Simulation summary

| Formula | System | Theory | Length of the breaking Ru-C bond in the transition state [angstrom] | Absolute value of the transition-state imaginary frequency, frozen slab [1/cm] | Transition-state net Bader charge of the adsorbate [e] | ΔZPE‡ (forward) [eV] |
|---|---|---|---|---|---|---|
| Ru(CO)5* dissociation into Ru(CO)4* and CO* on O-precovered Ru(0001) (10.1 O/nm²) | 1.59 nm² of surface per periodic cell | rev-vdW-DF2 | 2.85 | 53 | -0.05 | -0.02 |